[r²SCAN+rVV10] aminated (001) surface of monoclinic HfO2 with 3.8 bridging NH2 and 3.8 bridging OH groups per nm², surface Hf atom (bonded to 5 O and N, and to S of the adsorbate; 1.3 Å below the adsorbate-free surface's top heavy atom) beside intact adsorbed H2S, coverage 0.95 per nm² (remark: the surface is metastable, as it has a lower form): distance from Hf to its nearest bonded O neighbour = 1.99 angstrom, max. Hf-O bond distance = 2.22 angstrom, r(Hf-N) = 2.21 angstrom, hafnium–sulfur bond distance to the adsorbate = 3.07 angstrom